Sc2FePt(110) (P4/mmm, #123), 11.2 Å film / PBEsol+DMFT / max. long-lived d moment (PM state): 1.924 μB / instantaneous d-shell moment (maximum over sites): 2.344 μB / m*/m_band: 2.930
Zr3CrAl2C2 (P3m1, #156) / PBEsol+DMFT / max. long-lived d moment (PM state): 1.057 μB / instantaneous d-shell moment (maximum over sites): 2.253 μB
Fe5Ga3 (Cmmm, #65), Co incorporated on the Fe sublattice (site 3 of 3), 1 in 20 / PBEsol+DMFT / max. long-lived d moment (PM state): 2.061 μB / instantaneous d-shell moment (maximum over sites): 2.448 μB
LiNi2IO6 (R3, #146), neutral vacant O site (4-fold site), 40-atom cell / PBEsol+DMFT / max. long-lived d moment (PM state): 1.832 μB / instantaneous d-shell moment (maximum over sites): 1.896 μB
GaVO4 (Pnc2, #30) / PBEsol+DMFT / max. long-lived d moment (PM state): 0.052 μB / instantaneous d-shell moment (maximum over sites): 1.456 μB
FeCoAl2(110) (Fm-3m, #225), 4.0 Å film / PBEsol+DMFT / max. long-lived d moment (PM state): 1.765 μB / instantaneous d-shell moment (maximum over sites): 2.230 μB
LiLa2MoO6 (P2_1/c, #14), N incorporated on the O sublattice (site 2 of 3), 1 in 24 / PBEsol+DMFT / max. long-lived d moment (PM state): 0.817 μB / instantaneous d-shell moment (maximum over sites): 1.624 μB
RhAl8(110) (I4/mmm, #139), 11.9 Å film / PBEsol+DMFT / max. long-lived d moment (PM state): 0.009 μB / instantaneous d-shell moment (maximum over sites): 1.139 μB / m*/m_band: 1.013
Co5Cu2(11-20) (R-3m, #166), 3.7 Å film / PBEsol+DMFT / max. long-lived d moment (PM state): 1.474 μB / instantaneous d-shell moment (maximum over sites): 1.823 μB / m*/m_band: 4.059
ZrMnGe2 (P4/nmm, #129), Zn incorporated on the Mn sublattice, 1 in 8 / PBEsol+DMFT (remark: doubtful: the result may owe much to the strain of another method's geometry) / max. long-lived d moment (PM state): 3.083 μB / instantaneous d-shell moment (maximum over sites): 3.376 μB
Mn4PAs3 (Pm, #6) / PBEsol+DMFT / max. long-lived d moment (PM state): 1.457 μB / instantaneous d-shell moment (maximum over sites): 2.329 μB / m*/m_band: 2.979
L12 Fe3Pt (Pm-3m, #221) / PBEsol+DMFT / max. long-lived d moment (PM state): 1.904 μB / instantaneous d-shell moment (maximum over sites): 2.459 μB / m*/m_band: 4.325
Zr2TiN (Immm), (010) surface, 4.1 Å film / PBEsol+DMFT / max. long-lived d moment (PM state): 0.158 μB / instantaneous d-shell moment (maximum over sites): 1.619 μB / m*/m_band: 1.132
CoAgAl2 (P-3m1) / PBEsol+DMFT / max. long-lived d moment (PM state): 0.388 μB / instantaneous d-shell moment (maximum over sites): 1.403 μB / m*/m_band: 1.728
Ti4SnN2O(11-20) (P-6m2, #187), 4.6 Å film / PBEsol+DMFT / max. long-lived d moment (PM state): 0.254 μB / instantaneous d-shell moment (maximum over sites): 1.540 μB / m*/m_band: 1.274
Ta4Ru (I4/m, #87) / PBEsol+DMFT / max. long-lived d moment (PM state): 0.000 μB / instantaneous d-shell moment (maximum over sites): 1.510 μB / m*/m_band: 1.015
TiPtSe3Te (P3m1, #156), neutral Se on the Te site, 24-atom cell / PBEsol+DMFT / max. long-lived d moment (PM state): 0.168 μB / instantaneous d-shell moment (maximum over sites): 1.468 μB
CrPd3 (Fmmm, #69) / PBEsol+DMFT / max. long-lived d moment (PM state): 4.246 μB / instantaneous d-shell moment (maximum over sites): 4.348 μB
TiV2C2 (Immm, #71), N incorporated on the C sublattice, 25% N / PBEsol+DMFT / max. long-lived d moment (PM state): 0.103 μB / instantaneous d-shell moment (maximum over sites): 1.772 μB
T′-La2CuO4, W incorporated on the La sublattice, 1 in 10 / PBEsol+DMFT / max. long-lived d moment (PM state): 0.003 μB / instantaneous d-shell moment (maximum over sites): 0.301 μB
ZnVO3 (P-1), (001) surface, 5.0 Å film / PBEsol+DMFT / max. long-lived d moment (PM state): 1.000 μB / instantaneous d-shell moment (maximum over sites): 1.591 μB
In2CrMnO6 (P1) / PBEsol+DMFT / max. long-lived d moment (PM state): 3.897 μB / instantaneous d-shell moment (maximum over sites): 3.968 μB
TaV3Te8 (R-3m, #166) / PBEsol+DMFT / max. long-lived d moment (PM state): 1.367 μB / instantaneous d-shell moment (maximum over sites): 2.269 μB / m*/m_band: 2.377
SrCuCo2F8(010) (Cmmm, #65), 10.8 Å film / PBEsol+DMFT / max. long-lived d moment (PM state): 2.935 μB / instantaneous d-shell moment (maximum over sites): 2.946 μB
NaLiRu2O4 (Fdd2, #43) / PBEsol+DMFT / max. long-lived d moment (PM state): 0.270 μB / instantaneous d-shell moment (maximum over sites): 1.367 μB / m*/m_band: 1.359
Ta3Bi2S6 (P6_3/mcm, #193), Fe incorporated on the Bi sublattice, 1 in 8 / PBEsol+DMFT / max. long-lived d moment (PM state): 2.771 μB / instantaneous d-shell moment (maximum over sites): 2.889 μB
B20 CoSi (P2_13, #198) / PBEsol+DMFT / max. long-lived d moment (PM state): 0.061 μB / instantaneous d-shell moment (maximum over sites): 1.313 μB
ZrTaNb (Cm) / PBEsol+DMFT / max. long-lived d moment (PM state): 0.190 μB / instantaneous d-shell moment (maximum over sites): 1.752 μB / m*/m_band: 1.055
CoCuIn2 (P6/mmm, #191) / PBEsol+DMFT / max. long-lived d moment (PM state): 0.823 μB / instantaneous d-shell moment (maximum over sites): 1.560 μB
VMo2TaS8 (P3m1, #156), neutral Ta on the Mo site (site 2 of 2), 36-atom cell / PBEsol+DMFT / max. long-lived d moment (PM state): 0.510 μB / instantaneous d-shell moment (maximum over sites): 1.818 μB
RuCo2NiRh2Al6 (Pmm2, #25) / PBEsol+DMFT / max. long-lived d moment (PM state): 0.162 μB / instantaneous d-shell moment (maximum over sites): 1.356 μB / m*/m_band: 1.254
Sr3Ga3Ge2NbO14 (P321, #150), Co incorporated on the Ga sublattice, 1 in 6 / PBEsol+DMFT / max. long-lived d moment (PM state): 3.691 μB / instantaneous d-shell moment (maximum over sites): 3.727 μB